Computed values

tetragonal CuIn4AlSe8 (#111)
functional: DFT (LDA)
cell volume per atom: 26 Å^3/atom